Compound; Case; Functional; Remark; Lower limit of log10 r_uptake(Cu(111)) − log10 r_uptake(HfO2) at 150 °C; Lower limit of log10 r_uptake(Cu(111)) − log10 r_uptake(HfO2) at 250 °C; Upper limit of the log10 uptake-rate ratio Cu(111)/HfO2 at 150 °C; Upper limit of the log10 uptake-rate ratio Cu(111)/HfO2 at 250 °C
bare Cu(111) versus amorphous HfO2 with 6.7 OH per nm²; "initial uptake of methoxo(methyl)bis(methylcyclopentadienyl)hafnium after the inhibitor acetylacetone (enol) (100 Pa; a layer with a one-molecule gap in each cell wherever it stays), precursor at 10 Pa"; transition-state theory on rev-vdW-DF2//r²SCAN+rVV10 (no better than guessing on published processes); "this method missed its lab check on sticking probabilities; first steps on ideal surfaces, not a film's selectivity; one patch of a glass that a learned potential made; the limits are for a further step that takes 1 s or no time; this approach missed its lab check on selectivity; uptake on Cu(111) is rough; uptake on HfO2 is rough"; 11.4; 9.5; 19.6; 16.1